{"formula": "TbSF", "sg": "P4/nmm", "case": "F_S defect", "xc": "HSE06", "remark": "4f levels left out", "transition level above valence band (+1/0) [eV]": 2.15, "transition level below conduction band (+1/0) [eV]": 0.02}
{"formula": "Cu2HfTe3", "sg": "C2/m", "case": "Va_Te defect, 4i site at (0.42, 0, 0.64)", "xc": "DD-RSH-CAM", "transition level above valence band (+2/0) [eV]": 0.20, "transition level below conduction band (+2/0) [eV]": 0.38}
{"formula": "MgZn3Se4", "sg": "P-43m", "case": "Se_i defect", "xc": "r2SCAN with HSE06 band edges", "remark": "further charges may be stable", "transition level above valence band (+2/0) [eV]": 0.40, "transition level below conduction band (+2/0) [eV]": 2.24}
{"formula": "monoclinic HfO2", "sg": "P21/c", "case": "Si on Hf's site next to Sr on Hf's site", "xc": "r²SCAN", "remark": "the host may rearrange around Si_Hf–Sr_Hf(0)", "transition level above valence band (0/-2) [eV]": 0.84}
{"formula": "K2MgH4", "sg": "I4/mmm", "case": "H_i defect", "xc": "r2SCAN with HSE06 band edges", "transition level above valence band (+1/-1) [eV]": 2.76, "transition level below conduction band (+1/-1) [eV]": 1.76}
{"formula": "BaWO4", "sg": "P21/c", "case": "Ta_W defect, Wyckoff position 4e at (0.01, 0.16, 0.42)", "xc": "HSE06", "transition level above valence band (+2/+1) [eV]": 0.88, "transition level below conduction band (+2/+1) [eV]": 4.25, "transition level above valence band (+1/-1) [eV]": 1.40, "transition level below conduction band (+1/-1) [eV]": 3.73}
{"formula": "α-Al2O3", "sg": "R-3c", "case": "Ca on Al's site next to Ti on Al's site", "xc": "r²SCAN", "transition level above valence band (+2/+1) [eV]": -0.30, "transition level above valence band (+1/0) [eV]": 0.08, "transition level above valence band (0/-1) [eV]": 4.16, "transition level above valence band (-1/-2) [eV]": 6.01}
{"formula": "wurtz-kesterite Ag2ZnSiS4", "case": "Va_Zn defect", "xc": "HSE06", "remark": "further charges may be stable", "transition level above valence band (+2/0) [eV]": 0.23, "transition level below conduction band (+2/0) [eV]": 2.73, "transition level above valence band (0/-2) [eV]": 0.83, "transition level below conduction band (0/-2) [eV]": 2.12}
{"formula": "Ca3N2", "sg": "R-3c", "case": "Tb_Ca defect", "xc": "HSE06", "remark": "further charges may be stable; 4f levels left out", "transition level above valence band (+1/0) [eV]": 1.70, "transition level below conduction band (+1/0) [eV]": 0.02}
{"formula": "Mg3ZnO4", "sg": "Pm-3m", "case": "Cl_O defect, Wyckoff position 3d (0.5, 0, 0)", "xc": "HSE06", "transition level above valence band (+1/0) [eV]": 4.17, "transition level below conduction band (+1/0) [eV]": 0.03}
{"formula": "NZP-type RbZr2(PO4)3", "case": "Cl_O defect, on the 36f position with (x, y, z) = (0.05, 0.21, 0.2)", "xc": "r2SCAN with HSE06 band edges", "transition level above valence band (+1/-1) [eV]": 4.17, "transition level below conduction band (+1/-1) [eV]": 2.15}
{"formula": "A-type Dy2O3", "case": "C_O defect, Wyckoff position 1a (0, 0, 0)", "xc": "HSE06", "remark": "further charges may be stable; 4f levels left out", "transition level above valence band (0/-1) [eV]": 2.76, "transition level below conduction band (0/-1) [eV]": 2.99, "transition level above valence band (-1/-2) [eV]": 3.53, "transition level below conduction band (-1/-2) [eV]": 2.22}